First-principles data

According to PET-MAD-S 1.6 (machine-learned potential), InGa3NSb3 [P3m1] has a mean atomic volume of 25.8 A^3/atom.